Computed values

compound; system; method; remark; result
clean (111) surface of copper; "reaction Ru(EtCp)2 → C14H17Ru* + H* (by C-H scission; Ru(EtCp)2 = bis(ethylcyclopentadienyl)ruthenium) at a full inhibitor layer of iodoethane (bound by EtI → C2H5* + I*; 2.7 per nm²), 1.48 nm² supercell, gas pressure 10 Pa"; transition-state theory on rev-vdW-DF2//r²SCAN+rVV10; "not checked against measurements; assumes that the H is carried off; with estimated vibrations"; "common logarithm of the net per-site reaction rate in s⁻¹ at 150 °C, competition from other reactions ignored -14.0; common logarithm of the net per-site reaction rate in s⁻¹ at 250 °C, competition from other reactions ignored -11.5; common logarithm of the net per-site reaction rate in s⁻¹ at 350 °C, competition from other reactions ignored -9.7"
clean (110) surface of tungsten; "reaction MoF6 → MoF5* + F* at a full inhibitor layer of 3-hexyne (bound by hexyne → C6H9* + ½ H2; 3.4 per nm²), 1.48 nm² supercell, gas pressure 10 Pa"; transition-state theory on optB88-vdW//r²SCAN+rVV10; "not checked against measurements; a product has no bond to the surface, and might desorb; each molecule is taken to wait as the bound ion; from a constrained structure, not a true saddle; its electronic state is in doubt; the adsorbed precursor is ionized, so this holds only at about one per cell; the product can fall back, so it assumes a further step that takes 1 s; with estimated vibrations"; "common logarithm of the net per-site reaction rate in s⁻¹ at 250 °C, competition from other reactions ignored -1.3; common logarithm of the net per-site reaction rate in s⁻¹ at 400 °C, competition from other reactions ignored -3.6; common logarithm of the net per-site reaction rate in s⁻¹ at 550 °C, competition from other reactions ignored -5.2"